DFT (PBEsol) run on magnesium indium aluminum oxide MgInAlO₄ (Imma), neutral vacant In site (VIn), supercell size: 28 atoms finished: M_tot per cell = 3 μ_B, maximum local spin moment = 0.334 μ_B
r2SCAN+rVV10 run on Bi₂InSbS₂Te₄, Mg substituting for Bi (MgBi) (site 2 of 2) in a sheet, 1 in every 4 substituted (remark: doubtful) finished: M_tot per cell = 0.925 μ_B
r2SCAN+D4 run on gallium aluminum nitride Ga₂AlN₃ (Cm), neutral vacant N site (VN) (site 3 of 6), supercell size: 36 atoms finished: M_tot per cell = 1 μ_B, maximum local spin moment = 0.069 μ_B
r2SCAN meta-GGA run on ZnPS₃ (C2/m), neutral S on the P site (SP), supercell size: 30 atoms (remark: doubtful: the moment doesn't fit the electron count, so bands are partly filled on this k-mesh) finished: M_tot per cell = 0.780 μ_B, maximum local spin moment = 0.127 μ_B
DFT (PBEsol) run on molybdenum sulfide MoS₂, Br substituting for S (BrS) in a sheet, 1 in every 24 substituted (remark: doubtful: the moment doesn't fit the electron count, so bands are partly filled on this k-mesh) finished: M_tot per cell = 0.557 μ_B, maximum local spin moment = 0.127 μ_B
DFT (PBEsol) run on hafnium zirconium oxide HfZrO₄ (P-4m2), neutral Li interstitial (Liᵢ), supercell size: 24 atoms (remark: doubtful) finished: M_tot per cell = 0.293 μ_B, maximum local spin moment = 0.044 μ_B
DFT (PBE) run on Ge3Si3N8 (C2), neutral N vacancy (site 3 of 4), 28-atom cell finished: M_tot per cell = 1 μ_B, maximum local spin moment = 0.196 μ_B
BLYP run on SiGe (P3m1), neutral vacant Si site (VSi) (site 2 of 6), supercell size: 48 atoms (remark: doubtful) finished: M_tot per cell = 0.294 μ_B, maximum local spin moment = 0.062 μ_B